PdTlF<sub>3</sub> (Pm-3m, No. 221), Tl-site Hg (Hg<sub>Tl</sub>), 1/8 substitution / vdW-DF3-opt2 / density of states within about 0.4 eV of the Fermi level: 0.316 states/eV per atom